Computed values

formula; symmetry; case; experimental value; theory; remark; result
PtSbS; P2_13, cubic; -; -; MACE-MPA-0 (machine-learned potential); -; mean atomic volume 20.3 Å³ per atom
SrMgAuSi2; I-4m2; -; -; DFT-PBEsol; -; "elastic constant C33 153.3 GPa; elastic constant C44 60.96 GPa; ν_VRH 0.224; longitudinal wave velocity of the polycrystalline aggregate 4.891 km/s; v_t (polycrystal) 2.917 km/s; Debye characteristic temperature from elastic data 353.6 K"
intermetallic Sr2In6Ga; P-3m1, trigonal; -; -; DFT-HSE06; -; mean atomic volume 27.6 Å³ per atom
intermetallic ZrCdAl2; P4/mmm, tetragonal; lattice parameters set to ZrGaAl2 values; -; DFT (LDA); -; theoretical electronic band gap 0.00 eV
Sn3Bi; I-42d; -; -; DFT-PBEsol; without LO-TO splitting; highest-frequency Γ mode without LO–TO splitting 128 cm⁻¹
intermetallic TaAg8; I4/mmm, tetragonal; at p = 6 GPa; -; MACE-MPA-0 (machine-learned potential); -; mean atomic volume 17.2 Å³ per atom
C40 moly disilicide; -; +1.6% biaxial strain parallel to (10-10); "unstrained MoSi2 (C40, hexagonal, P6222): density = 6.29 g/cm³ (X-ray); unstrained MoSi2 (CrSi2 type, P6222): a = 4.605, c = 6.56 Å (low-temperature phase)"; DFT-HSE06; -; "length of lattice vector c 6.653 angstrom; crystallographic density D_x 6.238 g/cm^3; average nearest-neighbour interatomic distance 2.574 angstrom; d_min(Mo–first shell) 2.582 angstrom; longest Mo bond length in the first coordination shell 2.690 angstrom; perpendicular strain ε_⊥ along the (10-10) normal -0.696 %"
CrB-type VB; Cmcm; -4.5% uniaxial strain along [010], other dimensions held; -; DFT-r2SCAN; -; "average nearest-neighbour interatomic distance 1.993 angstrom; d_min(V–first shell) 2.210 angstrom; longest V bond length in the first coordination shell 2.216 angstrom"
intermetallic NbFe2Co8; C2/m, monoclinic; -; -; DFT-PBEsol; -; mean atomic volume 11.0 Å³ per atom
C14H4S12; P-1, triclinic; +1.2% biaxial strain parallel to (010); -; N12-SX; -; theoretical electronic band gap 2.12 eV
tantalum rhenium germanide TaReGe; P-62m, hexagonal; -; -; DFT-r2SCAN; -; formation energy per atom -0.20 eV per atom
cobalt palladium selenide CoPdSe3; R3c, rhombohedral; -; -; PET-OMAD-S (machine-learned potential); -; bulk modulus B 112 GPa
intermetallic CoNi3Cu2; P3m1, trigonal; uniaxial [11-20] strain of +2.4%; -; DFT-PBEsol; -; "length of lattice vector a 2.463 angstrom; length of lattice vector c 12.10 angstrom; crystallographic density D_x 9.311 g/cm^3; average nearest-neighbour interatomic distance 2.446 angstrom; d_min(Co–first shell) 2.431 angstrom; longest Co bond length in the first coordination shell 2.525 angstrom"
intermetallic WTa; Cmm2, orthorhombic; -; -; PET-OMat-S (machine-learned potential); -; mean atomic volume 17.1 Å³ per atom
MoNiAg2Al6; Amm2; -; -; DFT-r2SCAN; -; mean atomic volume 14.9 Å³ per atom
Ag3CuS2; I41/a; +1.6% biaxial strain in the (001) plane, other dimensions held; -; DFT-HSE06; -; "energy at which optical absorption first reaches 10 per micrometre 2.694 eV; optical reflectivity at a wavelength of 589 nm 27.75 %; index of refraction at 589 nm 3.225; index of refraction at 193 nm 1.990; extinction coefficient k at 193 nm 1.736"